Calculated properties

With r2SCAN+rVV10, we obtain for tetragonal TaSb in P4/nmm a mean atomic volume of 20.6 A^3/atom. Calculations on F substituting for Se in tetragonal BaSe3 in P-421m (Wyckoff position 4e at (0.19, 0.69, 0.48)) with HSE06 yield a transition level ε(+1/0) measured from the VBM of 0.59 eV, a transition level ε(+1/0) measured down from the CBM of 1.32 eV, a transition level ε(0/-1) measured from the VBM of 0.68 eV and a transition level ε(0/-1) measured down from the CBM of 1.23 eV. Calculations on the (2 1 1) facet of cubic Ca3Ni4Ga4 in I-43m (top layer CaNiGa, then 2 Ni) with r2SCAN yield an electron work function of 3.15 eV. Calculations on the (0 0 1) facet of monoclinic Cu2ZnSiSe2S2 in C2 (top layer a half layer of Zn, then Se, from the bulk band edges) with HSE06 yield an electron affinity (EA) of 3.68 eV. As measured, ZnO (wurtzite, P63mc) has an electron affinity of 4.35 eV. Calculations on the (10-10) facet of hexagonal ZnO in P63mc (top layer ZnO, then ZnO, from the bulk band edges) with r2SCAN yield an electron affinity (EA) of 4.92 eV. Calculations on a dilute As dopant in C40 VSi2 in P6422 with r2SCAN (remark: it replaces Si) yield a solution energy referenced to the solute chemical potential at saturation of 0.68 eV and a misfit volume ΔV of 2.7 Å³ per solute atom. Calculations on N substituting for Te in monoclinic CuMgInTe3 in Cm (site 2a: 0.84 0 0.6) with r2SCAN+rVV10 with HSE06 band edges yield a transition level ε(0/-1) measured from the VBM of 0.05 eV and a transition level ε(0/-1) measured down from the CBM of 1.37 eV. With r2SCAN, we obtain for H diffusing interstitially in zinc-blende AlAs (q=-1) a three-dimensional migration energy of 1.33 eV.